| Compound | System | Method | Remark | Result |
|---|---|---|---|---|
| the reaction N(CH3)2* → CH3N* + CH3* on Al-terminated γ-TiAl(110) | - | harmonic transition-state theory on r²SCAN+rVV10//rev-vdW-DF2 | the same calculation in rev-vdW-DF2 missed its lab check on barriers; the slab's lower magnetic state isn't used | decadic logarithm of the forward rate coefficient in s⁻¹ at 200 °C -6.5; decadic logarithm of the forward rate coefficient in s⁻¹ at 300 °C -3.0; decadic logarithm of the forward rate coefficient in s⁻¹ at 400 °C -0.5; log₁₀(k_−1/s⁻¹), reverse step, per site with θ = 1 for each reacting adsorbate, T = 300 °C -10.4 |
| C2H2* dissociation to 2 CH* on Ir(111) pre-covered with 23.3 B atoms/nm² | surface cell area 1.03 nm² | harmonic transition-state theory on optB88-vdW//rev-vdW-DF2 | the same calculation in rev-vdW-DF2 missed its lab check on clean surfaces' barriers; the surface itself rearranges; the layer rearranges into a higher form than its reference, and a lower one may exist; the saddle has no imaginary mode on a rigid slab; the search may have missed a lower arrangement of the layer | decadic logarithm of the forward rate coefficient in s⁻¹ at 200 °C -0.3; decadic logarithm of the forward rate coefficient in s⁻¹ at 300 °C 2.0; decadic logarithm of the forward rate coefficient in s⁻¹ at 400 °C 3.7 |
| reaction Ru(acac)2(CO)2* → Ru(acac)(CO)2* + acac* on Ru(0001) precovered with 1.9 acac per nm² | 1.59 nm² cell, acac: acetylacetonate | harmonic transition-state theory on optB88-vdW//rev-vdW-DF2 | the same calculation in rev-vdW-DF2 missed its lab check on clean surfaces' barriers; a lower path may have been missed; DFT didn't follow the whole path; may be too fast, as any rise to the separated fragments isn't counted | decadic logarithm of the forward rate coefficient in s⁻¹ at 200 °C 4.5; decadic logarithm of the forward rate coefficient in s⁻¹ at 300 °C 6.2; decadic logarithm of the forward rate coefficient in s⁻¹ at 400 °C 7.4 |
| I loss from CH3I* to give CH3* and I* on the N-terminated (10-11) facet of epsilon-TaN | - | harmonic transition-state theory on r²SCAN+rVV10//rev-vdW-DF2 | the same calculation in rev-vdW-DF2 missed its lab check on barriers | decadic logarithm of the forward rate coefficient in s⁻¹ at 200 °C 7.7; decadic logarithm of the forward rate coefficient in s⁻¹ at 300 °C 8.6; decadic logarithm of the forward rate coefficient in s⁻¹ at 400 °C 9.2; log₁₀(k_−1/s⁻¹), reverse step, per site with θ = 1 for each reacting adsorbate, T = 300 °C -12.5; log₁₀ of the surface reaction probability per collision from the gas phase at 300 °C 0.0 |
| the reaction Ti(CH3CH(CH3)O)2* → Ti(CH3CH(CH3)O)(CH3C(CH3)O)* + H* on Si-terminated C49-TiSi2(021) (axes a < c < b) | - | harmonic transition-state theory on rev-vdW-DF2 | this method missed its lab check on barriers; the surface itself rearranges; the barrier may be too low, as DFT didn't follow the whole path; the saddle is mainly another motion than the bond's breaking | decadic logarithm of the forward rate coefficient in s⁻¹ at 200 °C 1.5; decadic logarithm of the forward rate coefficient in s⁻¹ at 300 °C 3.4; decadic logarithm of the forward rate coefficient in s⁻¹ at 400 °C 4.8; log₁₀(k_−1/s⁻¹), reverse step, per site with θ = 1 for each reacting adsorbate, T = 300 °C -0.2 |
| elementary step CCHCCHCHCHCO* + * → CCHCHCHCCHC* + O* on Rh(111) | - | harmonic transition-state theory on rev-vdW-DF2 | this method missed its lab check on barriers | decadic logarithm of the forward rate coefficient in s⁻¹ at 200 °C -3.1; decadic logarithm of the forward rate coefficient in s⁻¹ at 300 °C -0.3; decadic logarithm of the forward rate coefficient in s⁻¹ at 400 °C 1.7; log₁₀(k_−1/s⁻¹), reverse step, per site with θ = 1 for each reacting adsorbate, T = 300 °C -1.4 |
| reaction NiCp(NO)* → Ni(Cp)* + NO* on Ni/Si-terminated NiSi(111) | - | harmonic transition-state theory on r²SCAN+rVV10//rev-vdW-DF2 | the same calculation in rev-vdW-DF2 missed its lab check on barriers | decadic logarithm of the forward rate coefficient in s⁻¹ at 200 °C 9.0; decadic logarithm of the forward rate coefficient in s⁻¹ at 300 °C 9.6; decadic logarithm of the forward rate coefficient in s⁻¹ at 400 °C 10.1; log₁₀(k_−1/s⁻¹), reverse step, per site with θ = 1 for each reacting adsorbate, T = 300 °C 0.8; log₁₀ of the surface reaction probability per collision from the gas phase at 300 °C 0.0 |
| H2* → 2 H* on F-precovered Mo(110) (10.7 F/nm²) | surface cell area 1.12 nm² | harmonic transition-state theory on optB88-vdW//rev-vdW-DF2 | the same calculation in rev-vdW-DF2 missed its lab check on clean surfaces' barriers; an adsorbed state may be short-lived; the layer has a lower arrangement that the search missed | decadic logarithm of the forward rate coefficient in s⁻¹ at 200 °C 10.4; decadic logarithm of the forward rate coefficient in s⁻¹ at 300 °C 10.9; decadic logarithm of the forward rate coefficient in s⁻¹ at 400 °C 11.2 |
| the reaction CH3NC(CH3)N* → CH3CNCH3* + N* on Ru/Si-terminated CsCl-type RuSi(110) | - | harmonic transition-state theory on r²SCAN+rVV10//rev-vdW-DF2 | the same calculation in rev-vdW-DF2 missed its lab check on barriers | decadic logarithm of the forward rate coefficient in s⁻¹ at 200 °C 5.3; decadic logarithm of the forward rate coefficient in s⁻¹ at 300 °C 6.5; decadic logarithm of the forward rate coefficient in s⁻¹ at 400 °C 7.3; log₁₀(k_−1/s⁻¹), reverse step, per site with θ = 1 for each reacting adsorbate, T = 300 °C 8.5 |
| the reaction CH3C* → CH2C* + H* on Si-terminated NbSi2(10-12) | - | harmonic transition-state theory on RPBE//rev-vdW-DF2 | the barrier may be too low, as DFT didn't follow the whole path | decadic logarithm of the forward rate coefficient in s⁻¹ at 200 °C 3.5; decadic logarithm of the forward rate coefficient in s⁻¹ at 300 °C 5.1; decadic logarithm of the forward rate coefficient in s⁻¹ at 400 °C 6.3; log₁₀(k_−1/s⁻¹), reverse step, per site with θ = 1 for each reacting adsorbate, T = 300 °C 6.6 |
| the reaction CH3CHCH2* → CH2CHCH2* + H* on Al/Ni-terminated NiAl(110) | - | harmonic transition-state theory on optB88-vdW//rev-vdW-DF2 | the same calculation in rev-vdW-DF2 missed its lab check on barriers | decadic logarithm of the forward rate coefficient in s⁻¹ at 200 °C 3.4; decadic logarithm of the forward rate coefficient in s⁻¹ at 300 °C 5.1; decadic logarithm of the forward rate coefficient in s⁻¹ at 400 °C 6.3; log₁₀(k_−1/s⁻¹), reverse step, per site with θ = 1 for each reacting adsorbate, T = 300 °C 6.3; log₁₀ of the surface reaction probability per collision from the gas phase at 300 °C -8.9 |
| reaction Rh(Me-amd)(CO)2* + H* → Rh(CO)2* + HMe-amd* on Al/Rh-terminated RhAl(110) | HMe-amd: N,N'-dimethylacetamidine, Me-amd: N,N'-dimethylacetamidinate | harmonic transition-state theory on RPBE//rev-vdW-DF2 | the saddle is only one stage's, and another may be higher; DFT didn't follow the whole path | log10(k_f/s⁻¹) at 200 °C, per site at unit coverages 2.7; log10(k_f/s⁻¹) at 300 °C, per site at unit coverages 4.7; log10(k_f/s⁻¹) at 400 °C, per site at unit coverages 6.1; log₁₀(k_−1/s⁻¹), reverse step, per site with θ = 1 for each reacting adsorbate, T = 300 °C 6.6 |